Relaxed structures from a DFT study of these cases:
- bis(ethylcyclopentadienyl)ruthenium adsorbed on a full inhibitor layer of p-toluidine (bound by toluidine → C7H8N* + ½ H2; 4.0 per nm²) on bare Cu(111)
- the reaction Ru(EtCp)2 → C14H17Ru* + H* (by C-H scission; Ru(EtCp)2 = bis(ethylcyclopentadienyl)ruthenium) at a full inhibitor layer of p-toluidine (bound by toluidine → C7H8N* + ½ H2; 4.0 per nm²) on bare Cu(111)
- the reaction [C7H8N]* + Ru(EtCp)2 → EtCp* + [C7H8N]Ru(EtCp) (Ru(EtCp)2 = bis(ethylcyclopentadienyl)ruthenium) at a full inhibitor layer of p-toluidine (bound by toluidine → C7H8N* + ½ H2; 4.0 per nm²) on bare Cu(111)
- the reaction Ru(EtCp)2 → Ru(EtCp)* + EtCp* (Ru(EtCp)2 = bis(ethylcyclopentadienyl)ruthenium) at a full inhibitor layer of p-toluidine (bound by toluidine → C7H8N* + ½ H2; 4.0 per nm²) on bare Cu(111)
- bis(ethylcyclopentadienyl)ruthenium adsorbed on a full inhibitor layer of p-toluidine (bound by toluidine → C7H8N* + ½ H2; 4.0 per nm²), less one molecule per cell, on bare Cu(111)
- the reaction Ru(EtCp)2 → C14H17Ru* + H* (by C-H scission; Ru(EtCp)2 = bis(ethylcyclopentadienyl)ruthenium) at a full inhibitor layer of p-toluidine (bound by toluidine → C7H8N* + ½ H2; 4.0 per nm²), less one molecule per cell, on bare Cu(111)
- the reaction [C7H7N]H* + Ru(EtCp)2 → [C7H7N]Ru(EtCp)* + EtCpH (Ru(EtCp)2 = bis(ethylcyclopentadienyl)ruthenium) at a full inhibitor layer of p-toluidine (bound by toluidine → C7H8N* + ½ H2; 4.0 per nm²), less one molecule per cell, on bare Cu(111)

They can include metastable forms and reference structures, such as a clean host or a free molecule. Learned potentials proposed many of the starting structures, and made any amorphous part.

A slab (C56Cu108H66N6Ru), relaxed in r2SCAN+rVV10 with the first 54 atoms held:
237
Lattice="13.0813 0 0 -6.5407 11.3288 0 0 0 32.5" pbc="T T F"
Cu 2.907 0 6
Cu 7.267 0 6
Cu 11.628 0 6
Cu 0.727 1.259 6
Cu 5.087 1.259 6
Cu 9.448 1.259 6
Cu -1.454 2.518 6
Cu 2.907 2.518 6
Cu 7.267 2.518 6
Cu 0.727 3.776 6
Cu 5.087 3.776 6
Cu 9.448 3.776 6
Cu -1.454 5.035 6
Cu 2.907 5.035 6
Cu 7.267 5.035 6
Cu -3.634 6.294 6
Cu 0.727 6.294 6
Cu 5.087 6.294 6
Cu -1.454 7.553 6
Cu 2.907 7.553 6
Cu 7.267 7.553 6
Cu -3.634 8.811 6
Cu 0.727 8.811 6
Cu 5.087 8.811 6
Cu -5.814 10.07 6
Cu -1.453 10.07 6
Cu 2.907 10.07 6
Cu 1.454 0 8.056
Cu 5.814 0 8.056
Cu 10.174 0 8.056
Cu -0.727 1.259 8.056
Cu 3.634 1.259 8.056
Cu 7.994 1.259 8.056
Cu 1.454 2.518 8.056
Cu 5.814 2.518 8.056
Cu 10.174 2.518 8.056
Cu -0.727 3.776 8.056
Cu 3.634 3.776 8.056
Cu 7.994 3.776 8.056
Cu -2.907 5.035 8.056
Cu 1.454 5.035 8.056
Cu 5.814 5.035 8.056
Cu -0.727 6.294 8.056
Cu 3.634 6.294 8.056
Cu 7.994 6.294 8.056
Cu -2.907 7.553 8.056
Cu 1.454 7.553 8.056
Cu 5.814 7.553 8.056
Cu -5.087 8.811 8.056
Cu -0.727 8.811 8.056
Cu 3.634 8.811 8.056
Cu -2.907 10.07 8.056
Cu 1.454 10.07 8.056
Cu 5.814 10.07 8.056
Cu 13.072 0.006 10.086
Cu 6.518 1.216 10.114
Cu 10.902 1.226 10.073
Cu 2.154 1.284 10.144
Cu 0.002 2.504 10.072
Cu 8.734 2.518 10.101
Cu 2.186 3.764 10.109
Cu 6.523 3.751 10.065
Cu 10.892 3.783 10.086
Cu 4.333 4.995 10.116
Cu 8.722 5.002 10.077
Cu -0.027 5.061 10.145
Cu -2.179 6.282 10.072
Cu 6.553 6.294 10.104
Cu 0.005 7.541 10.11
Cu 4.342 7.526 10.066
Cu 8.71 7.558 10.087
Cu -2.208 8.837 10.144
Cu 2.154 8.769 10.117
Cu 6.542 8.777 10.078
Cu -4.36 10.056 10.071
Cu 4.373 10.07 10.102
Cu -2.175 11.317 10.103
Cu 2.161 11.302 10.068
Cu 4.353 2.465 10.174
Cu 2.172 6.236 10.183
Cu -0.006 10.014 10.187
Cu 11.599 2.51 12.003
Cu 0.656 3.774 12.045
Cu 9.417 6.285 12.006
Cu -1.524 7.554 12.046
Cu 7.236 10.06 12.007
Cu -3.704 11.323 12.043
Cu 9.463 1.221 12.06
Cu 7.286 2.48 12.068
Cu 5.165 3.727 12.118
Cu 7.281 4.994 12.067
Cu 5.106 6.25 12.076
Cu 2.985 7.495 12.12
Cu 5.101 8.772 12.064
Cu 2.927 10.025 12.075
Cu 0.81 11.272 12.131
Cu 0.694 1.264 12.243
Cu 2.868 2.496 12.241
Cu 9.413 3.711 12.246
Cu -1.495 5.047 12.237
Cu 0.687 6.274 12.247
Cu -3.679 8.818 12.243
Cu -1.499 10.054 12.24
Cu 5.05 11.271 12.234
Cu 5.09 1.216 12.276
Cu 2.914 4.978 12.313
Cu 7.23 7.483 12.252
Cu 0.733 8.755 12.312
N 12.652 0.648 13.766
N 10.478 4.423 13.772
N 8.293 8.182 13.781
N 4.994 0.006 13.869
H 7.525 0.884 13.879
N 2.829 3.728 13.899
H 5.366 4.573 13.945
N 0.645 7.514 13.905
H 3.195 8.321 13.903
H 12.114 1.394 14.203
H 9.92 5.155 14.212
H 7.748 8.924 14.219
H 1.908 3.623 14.318
H -0.274 7.427 14.332
H -2.458 11.249 14.31
C 7.317 0.069 14.59
C 2.962 7.538 14.64
C 5.135 3.787 14.676
H -0.157 4.614 14.738
H -2.348 8.413 14.75
H 2 0.692 14.809
C 3.802 3.392 14.841
C -2.049 3.632 14.813
C 1.623 7.181 14.841
C -4.223 7.4 14.824
C -0.555 11.01 14.792
C 6.596 11.143 14.809
H 4.77 10.045 15.03
H 9.272 2.449 15.12
H 7.118 6.188 15.133
H 5.002 7.38 15.247
H 2.819 11.296 15.212
H 7.164 3.669 15.333
C -0.743 3.858 15.253
C -2.922 7.649 15.265
C -5.183 11.293 15.297
C 5.772 10.195 15.42
C 1.806 10.967 15.424
C 10.28 2.651 15.469
C 6.144 3.348 15.527
C 8.122 6.408 15.482
C 3.98 7.09 15.474
C -0.818 10.245 15.94
C 3.518 2.602 15.97
C 1.346 6.428 15.995
H 2.498 2.285 16.151
H 0.323 6.142 16.209
H -1.837 9.956 16.165
C -0.225 3.17 16.342
C -2.392 6.97 16.355
C -4.741 10.563 16.391
C 10.811 1.956 16.55
C 6.223 9.466 16.514
C 1.544 10.176 16.534
C 5.863 2.546 16.627
C 8.665 5.721 16.563
C 3.705 6.323 16.6
H 0.778 3.402 16.686
H -1.393 7.221 16.699
C 4.523 2.197 16.834
C 2.361 6.016 16.844
C 0.206 9.842 16.776
H -3.733 10.721 16.767
H 10.206 1.201 17.045
C -0.979 2.21 17.016
C -3.128 5.995 17.027
H 5.562 8.744 16.982
C 7.506 9.641 17.027
H 8.073 4.956 17.058
H 7.924 2.326 17.198
H 5.769 6.14 17.172
H 3.596 10.098 17.174
C 2.614 9.747 17.491
C 6.928 2.123 17.594
C 4.778 5.893 17.554
H 2.658 8.658 17.573
H 4.267 1.577 17.69
H 4.745 4.815 17.727
H 2.107 5.428 17.723
H -0.039 9.257 17.654
H 6.863 1.054 17.812
H -4.125 8.445 18.057
H 12.299 0.459 18.248
C -0.437 1.494 18.217
H 0.654 1.486 18.215
H 10.272 4.208 18.176
C -2.568 5.272 18.216
C -5.118 8.866 18.223
H -1.482 5.369 18.263
H 7.282 8.044 18.444
H 6.832 2.657 18.546
H 4.66 6.387 18.526
H 2.418 10.142 18.493
H 0.873 7.282 18.878
H -0.765 1.981 19.142
H -2.201 7.968 19.095
H -5.064 9.5 19.115
H -2.982 5.667 19.151
H -2.986 10.545 19.38
C -1.62 8.772 19.523
C -2.029 10.134 19.663
C 0.555 7.404 19.922
C -0.278 8.644 20.012
H -0.074 6.538 20.151
C -0.945 10.857 20.247
H -4.18 7.502 20.425
H 5.6 0.581 20.485
H 2.477 8.205 20.528
C 0.132 9.943 20.457
H 2.325 6.465 20.742
C 1.786 7.41 20.817
H 8.018 6.052 20.927
H 1.09 10.189 20.89
C 8.473 6.979 21.28
Ru -1.593 9.291 21.628
H 7.674 7.605 21.685
H -2.797 6 21.921
H 1.507 7.568 21.861
C -3.536 6.7 22.324
H -4.321 9.574 22.621
C -2.816 7.92 22.81
C -3.339 9.25 22.929
H 9.091 6.197 23.187
C -1.483 7.944 23.332
H -0.821 7.092 23.387
C -2.336 10.081 23.518
H -2.43 11.134 23.733
C -1.186 9.272 23.768
H -0.257 9.605 24.205

A slab (C56Cu108H66N6Ru), relaxed in r2SCAN+rVV10 with the first 54 atoms held:
237
Lattice="13.0813 0 0 -6.5407 11.3288 0 0 0 32.5" pbc="T T F"
Cu 2.907 0 6
Cu 7.267 0 6
Cu 11.628 0 6
Cu 0.727 1.259 6
Cu 5.087 1.259 6
Cu 9.448 1.259 6
Cu -1.454 2.518 6
Cu 2.907 2.518 6
Cu 7.267 2.518 6
Cu 0.727 3.776 6
Cu 5.087 3.776 6
Cu 9.448 3.776 6
Cu -1.454 5.035 6
Cu 2.907 5.035 6
Cu 7.267 5.035 6
Cu -3.634 6.294 6
Cu 0.727 6.294 6
Cu 5.087 6.294 6
Cu -1.454 7.553 6
Cu 2.907 7.553 6
Cu 7.267 7.553 6
Cu -3.634 8.811 6
Cu 0.727 8.811 6
Cu 5.087 8.811 6
Cu -5.814 10.07 6
Cu -1.453 10.07 6
Cu 2.907 10.07 6
Cu 1.454 0 8.056
Cu 5.814 0 8.056
Cu 10.174 0 8.056
Cu -0.727 1.259 8.056
Cu 3.634 1.259 8.056
Cu 7.994 1.259 8.056
Cu 1.454 2.518 8.056
Cu 5.814 2.518 8.056
Cu 10.174 2.518 8.056
Cu -0.727 3.776 8.056
Cu 3.634 3.776 8.056
Cu 7.994 3.776 8.056
Cu -2.907 5.035 8.056
Cu 1.454 5.035 8.056
Cu 5.814 5.035 8.056
Cu -0.727 6.294 8.056
Cu 3.634 6.294 8.056
Cu 7.994 6.294 8.056
Cu -2.907 7.553 8.056
Cu 1.454 7.553 8.056
Cu 5.814 7.553 8.056
Cu -5.087 8.811 8.056
Cu -0.727 8.811 8.056
Cu 3.634 8.811 8.056
Cu -2.907 10.07 8.056
Cu 1.454 10.07 8.056
Cu 5.814 10.07 8.056
Cu 13.073 0.006 10.084
Cu 6.516 1.215 10.117
Cu 10.903 1.226 10.074
Cu 2.154 1.284 10.143
Cu 0.001 2.506 10.07
Cu 8.735 2.517 10.102
Cu 2.186 3.765 10.107
Cu 6.523 3.75 10.065
Cu 10.892 3.784 10.085
Cu 4.335 4.994 10.116
Cu 8.722 5.002 10.077
Cu -0.027 5.063 10.144
Cu -2.18 6.282 10.071
Cu 6.553 6.294 10.103
Cu 0.006 7.542 10.11
Cu 4.343 7.526 10.066
Cu 8.711 7.559 10.088
Cu -2.209 8.836 10.145
Cu 2.156 8.77 10.116
Cu 6.541 8.778 10.075
Cu -4.359 10.055 10.073
Cu 4.373 10.069 10.102
Cu -2.175 11.316 10.104
Cu 2.161 11.302 10.068
Cu 4.354 2.462 10.177
Cu 2.173 6.237 10.182
Cu -0.005 10.015 10.186
Cu 11.598 2.512 12.003
Cu 0.657 3.778 12.043
Cu 9.417 6.285 12.006
Cu -1.523 7.551 12.046
Cu 7.237 10.06 12.005
Cu -3.707 11.324 12.043
Cu 9.465 1.219 12.063
Cu 7.287 2.477 12.069
Cu 5.166 3.722 12.119
Cu 7.282 4.995 12.066
Cu 5.106 6.25 12.075
Cu 2.988 7.497 12.12
Cu 5.101 8.77 12.064
Cu 2.928 10.027 12.076
Cu 0.81 11.274 12.134
Cu 0.687 1.273 12.232
Cu 2.866 2.499 12.239
Cu 9.413 3.71 12.247
Cu -1.494 5.048 12.235
Cu 0.691 6.276 12.247
Cu 7.23 7.49 12.242
Cu -1.497 10.047 12.237
Cu 5.053 11.263 12.237
Cu 5.085 1.208 12.289
Cu 2.915 4.981 12.307
Cu -3.676 8.815 12.256
Cu 0.738 8.758 12.307
N 12.659 0.653 13.761
N 10.482 4.418 13.77
N 8.281 8.194 13.785
H 7.5 0.897 13.903
N 2.822 3.738 13.896
H 5.37 4.559 13.916
N 0.664 7.521 13.9
H 3.207 8.361 13.922
N -1.548 11.303 13.875
H 12.084 1.372 14.199
H 9.931 5.153 14.211
H 7.723 8.928 14.217
H 1.902 3.641 14.319
H -0.255 7.434 14.328
H -2.459 11.19 14.31
C 7.309 0.073 14.607
C 5.135 3.772 14.648
H 2.039 0.766 14.709
H -0.149 4.618 14.731
C 2.976 7.58 14.661
C 3.797 3.402 14.834
C -2.039 3.63 14.81
C 1.64 7.201 14.844
C 8.777 7.366 14.827
H -2.353 8.23 14.778
C -0.552 10.976 14.795
C -6.427 11.182 14.804
H 9.283 2.451 15.128
H 6.945 6.289 15.112
H 4.848 10.079 15.142
C 1.43 0.037 15.235
H 9.351 0.011 15.238
C -0.731 3.86 15.248
H 7.17 3.624 15.275
C -2.988 7.505 15.28
H 5.006 7.475 15.313
C 1.804 10.986 15.441
C 10.293 2.653 15.472
C 6.148 3.323 15.488
C 7.961 6.43 15.47
C 3.988 7.153 15.514
C 5.865 10.248 15.484
C -0.8 10.171 15.92
C 3.515 2.635 15.978
C 1.358 6.451 15.998
H -1.81 9.831 16.12
H 2.493 2.336 16.175
H 0.334 6.163 16.205
C -0.212 3.178 16.34
C -4.619 10.683 16.341
C -2.518 6.764 16.356
C 8.439 5.692 16.547
C 1.556 10.174 16.539
C 10.825 1.965 16.558
C 5.867 2.544 16.604
C 3.709 6.376 16.632
C 6.363 9.569 16.588
H 0.789 3.417 16.685
H -1.502 6.92 16.702
H -3.607 10.883 16.682
C 4.524 2.226 16.835
C 0.229 9.786 16.763
C 2.366 6.055 16.861
C -0.966 2.22 17.02
H 7.782 4.979 17.035
C -3.338 5.844 17.015
C -5.417 9.782 17.046
H 10.218 1.22 17.063
H 5.723 8.868 17.113
H 7.929 2.358 17.184
H 3.602 10.173 17.203
H 5.733 6.417 17.361
H 4.934 4.853 17.527
H 2.728 8.675 17.528
C 2.634 9.763 17.493
C 6.936 2.114 17.563
C 4.78 5.934 17.584
H 0.003 9.162 17.62
H 6.901 1.037 17.74
H 4.264 1.632 17.707
H 2.108 5.47 17.74
H -1.891 4.559 17.941
H -4.534 8.056 17.956
H 0.61 1.2 18.069
C -0.419 1.527 18.231
C -2.837 5.049 18.182
C -4.898 9.047 18.242
H 12.069 0.649 18.488
H 6.817 2.611 18.533
H 9.529 4.275 18.464
H 2.408 10.101 18.51
H 4.513 6.17 18.619
H -4.07 9.584 18.711
H -2.336 7.908 18.892
H -0.234 6.228 19.038
H 7.401 8.901 18.99
H -0.419 2.198 19.097
H -2.663 5.683 19.056
C -1.411 8.094 19.415
C -0.29 7.21 19.482
H 2.738 7.516 19.563
H 1.74 5.238 20.012
C -1.066 9.295 20.104
C 0.756 7.857 20.215
H -1.692 10.167 20.214
H -4.116 7.142 20.295
H 7.672 5.957 20.526
C 2.134 7.33 20.46
C 0.267 9.149 20.593
C 2.186 5.846 20.802
H 3.216 5.511 20.935
C 8.428 6.554 21.04
H 9.808 4.899 21.154
H 0.824 9.887 21.151
H 2.593 7.911 21.265
Ru -1.004 7.627 21.505
H 1.631 5.647 21.72
H 7.909 7.25 21.701
C 9.393 5.666 21.815
H -0.94 4.853 22.464
C -2.555 6.398 22.46
H 8.84 5.125 22.594
C -1.265 5.845 22.741
C -2.576 7.717 23.016
H -3.409 8.401 22.987
C -0.501 6.808 23.465
C -1.313 7.97 23.633
H 0.503 6.679 23.837
H -1.03 8.873 24.151

A slab (C56Cu108H66N6Ru), relaxed in r2SCAN+rVV10 with the first 54 atoms held:
237
Lattice="13.0813 0 0 -6.5407 11.3288 0 0 0 32.5" pbc="T T F"
Cu 2.907 0 6
Cu 7.267 0 6
Cu 11.628 0 6
Cu 0.727 1.259 6
Cu 5.087 1.259 6
Cu 9.448 1.259 6
Cu -1.454 2.518 6
Cu 2.907 2.518 6
Cu 7.267 2.518 6
Cu 0.727 3.776 6
Cu 5.087 3.776 6
Cu 9.448 3.776 6
Cu -1.454 5.035 6
Cu 2.907 5.035 6
Cu 7.267 5.035 6
Cu -3.634 6.294 6
Cu 0.727 6.294 6
Cu 5.087 6.294 6
Cu -1.454 7.553 6
Cu 2.907 7.553 6
Cu 7.267 7.553 6
Cu -3.634 8.811 6
Cu 0.727 8.811 6
Cu 5.087 8.811 6
Cu -5.814 10.07 6
Cu -1.453 10.07 6
Cu 2.907 10.07 6
Cu 1.454 0 8.056
Cu 5.814 0 8.056
Cu 10.174 0 8.056
Cu -0.727 1.259 8.056
Cu 3.634 1.259 8.056
Cu 7.994 1.259 8.056
Cu 1.454 2.518 8.056
Cu 5.814 2.518 8.056
Cu 10.174 2.518 8.056
Cu -0.727 3.776 8.056
Cu 3.634 3.776 8.056
Cu 7.994 3.776 8.056
Cu -2.907 5.035 8.056
Cu 1.454 5.035 8.056
Cu 5.814 5.035 8.056
Cu -0.727 6.294 8.056
Cu 3.634 6.294 8.056
Cu 7.994 6.294 8.056
Cu -2.907 7.553 8.056
Cu 1.454 7.553 8.056
Cu 5.814 7.553 8.056
Cu -5.087 8.811 8.056
Cu -0.727 8.811 8.056
Cu 3.634 8.811 8.056
Cu -2.907 10.07 8.056
Cu 1.454 10.07 8.056
Cu 5.814 10.07 8.056
Cu -2.218 6.288 10.025
Cu -4.371 10.038 10.049
Cu 13.06 0.008 10.07
Cu 2.137 1.248 10.083
Cu 6.537 1.266 10.139
Cu 10.92 1.267 10.101
Cu 4.385 2.48 10.131
Cu 8.709 2.518 10.131
Cu 2.184 3.765 10.112
Cu 6.532 3.765 10.099
Cu 10.868 3.762 10.079
Cu 0.037 5.028 10.104
Cu 4.327 5.007 10.105
Cu 2.178 6.261 10.141
Cu -0.002 7.545 10.083
Cu 4.36 7.515 10.079
Cu 8.697 7.542 10.114
Cu -2.222 8.846 10.117
Cu 2.158 8.796 10.1
Cu 6.531 8.759 10.08
Cu -0.009 10.027 10.127
Cu 4.379 10.084 10.101
Cu -2.162 11.327 10.086
Cu 2.185 11.315 10.056
Cu 0.002 2.53 10.185
Cu 8.68 4.983 10.174
Cu 6.575 6.258 10.191
Cu -1.441 5.121 11.961
Cu -1.58 7.552 11.989
Cu 7.227 10.062 11.972
Cu -3.681 11.28 11.999
Cu 9.449 1.216 12.061
Cu 2.914 2.422 12.054
Cu 11.583 2.59 12.14
Cu 5.05 3.729 12.128
Cu 9.414 6.249 12.08
Cu 5.068 6.278 12.145
Cu 2.956 7.548 12.095
Cu 5.077 8.774 12.077
Cu 2.94 10.045 12.092
Cu 0.8 11.293 12.053
Cu 0.755 1.188 12.237
Cu 7.274 2.5 12.218
Cu 0.682 6.373 12.166
Cu -3.69 8.808 12.241
Cu -1.47 10.023 12.19
Cu 5.056 11.319 12.196
Cu 5.122 1.183 12.277
Cu 0.761 3.769 12.253
Cu 9.451 3.768 12.322
Cu 2.909 5.007 12.275
Cu 7.242 7.49 12.294
Cu 0.783 8.821 12.255
Cu 7.235 4.903 12.504
H 5.567 5.044 13.087
N 12.583 0.658 13.761
N 10.949 3.555 13.791
H -1.622 4.444 13.84
N 0.352 7.592 13.778
N 8.118 8.51 13.794
N -1.559 11.176 13.826
H 3.436 2.294 13.934
N 1.794 4.475 13.864
H -0.665 7.66 13.879
H 7.682 0.131 13.978
H -0.635 1.635 14.023
H 7.556 9.324 14.046
H 7.388 2.473 14.24
C 7.563 3.569 14.21
H 1.329 5.308 14.218
H 9.257 6.111 14.246
H -2.522 11.131 14.155
H 5.011 9.551 14.348
H 8.609 3.68 14.5
H 2.923 7.653 14.728
H 9.656 1.425 14.905
C 2.962 2.569 14.884
C -0.726 10.892 14.923
C 0.659 11.053 14.875
C 2.171 3.716 14.98
C -4.428 8.042 15
C 6.109 11.294 14.985
C 10.97 3.114 15.126
H 5.631 4.037 15.125
C -3.854 6.777 15.113
C 0.806 7.446 15.098
C 5.505 10.05 15.184
C 6.695 4.17 15.342
H 6.873 5.247 15.419
C 2.152 7.483 15.479
C 10.257 2.007 15.597
H -0.787 4.696 15.696
H -1.202 7.261 15.832
H 2.543 10.83 15.846
H 3.84 0.897 15.865
H 0.593 1.573 15.953
C 3.232 1.781 15.985
C -1.338 3.83 16.048
C 1.467 10.758 15.959
C 0.144 0.598 16.089
C -0.152 7.251 16.102
H -4.871 9.846 16.081
C -1.262 10.421 16.13
C -4.469 8.842 16.152
H -2.321 10.192 16.189
C 1.745 4.069 16.267
C -3.377 6.327 16.329
H 1.166 4.972 16.4
H -2.925 5.348 16.373
C 5.442 9.492 16.454
H 4.954 8.534 16.574
H 5.441 1.921 16.748
C 7.005 3.504 16.661
C 2.498 7.325 16.816
C 10.325 1.659 16.938
H 3.541 7.359 17.097
C 6.294 2.388 17.206
C -0.461 10.224 17.242
C 0.921 10.395 17.189
H 9.767 0.803 17.288
C 2.769 2.105 17.259
C 0.059 0.04 17.351
C 2.028 3.276 17.37
C -1.288 3.479 17.382
C 0.21 7.106 17.426
C -4.011 8.367 17.373
H 8.789 4.579 17.47
C -3.465 7.09 17.494
C 8.06 3.802 17.585
H 3.748 5.187 17.588
C 5.957 10.152 17.569
C 1.545 7.134 17.818
C 11.087 2.379 17.857
H -0.675 4.067 18.059
H 5.821 6.871 18.073
H 2.999 0.174 18.173
H 0.477 0.581 18.191
H -0.564 7 18.176
H -4.076 9.012 18.246
H 2.751 9.802 18.153
H -0.923 9.889 18.167
H 1.652 3.584 18.341
C 3.098 1.231 18.431
C 6.892 2.012 18.445
C 1.784 10.244 18.403
C 4.367 5.205 18.469
Ru 6.173 4.055 18.609
C 7.994 2.887 18.678
H -2.203 5.827 18.695
C 5.454 6.096 18.73
H 4.128 1.396 18.762
C -3.046 6.509 18.811
C 5.847 9.58 18.949
H 1.978 11.221 18.86
H 6.567 1.207 19.085
H 4.956 8.959 19.059
H 9.222 5.92 19.247
H 6.707 8.946 19.186
H 1.306 9.621 19.158
H 2.442 1.435 19.281
C 11.177 1.983 19.3
C 1.906 6.97 19.265
H 10.566 1.105 19.512
H 8.654 2.865 19.53
H 1.975 5.915 19.544
H -2.777 7.284 19.532
H 2.874 7.414 19.499
H -0.873 1.748 19.582
C 4.252 4.321 19.585
H 3.527 3.533 19.702
H 5.808 10.372 19.7
H 1.149 7.427 19.906
H 10.851 2.793 19.96
C 6.025 5.758 20.001
H 7.642 7.131 20.048
C 5.278 4.653 20.518
C 7.07 6.519 20.749
H 7.779 5.825 21.211
H 5.733 8.106 21.395
H 5.459 4.163 21.464
C 6.452 7.41 21.83
H 7.219 7.99 22.348
H 5.922 6.808 22.571
